DFT results

ordered In$_{0.5}$Al$_{0.25}$Ga$_{0.25}$S in Cm / DD-r²SCANH / calculated band gap E$_{g}$: 1.79 eV
ordered La$_{2}$Sc$_{2}$Se$_{0.5}$S$_{0.5}$ in C2/m, on the lattice of La4Al4SeS / hybrid DFT (HSE06) / calculated band gap E$_{g}$: 0.00 eV
BaAgSi$_{2}$P$_{3}$ in P2$_{1}$/m, on the lattice of BaCuSi2P3 / HSEsol / calculated band gap E$_{g}$: 1.35 eV
RbLi2F3 in Immm, on the lattice of KLi2F3 / hybrid DFT (HSE06) / calculated band gap E$_{g}$: 9.90 eV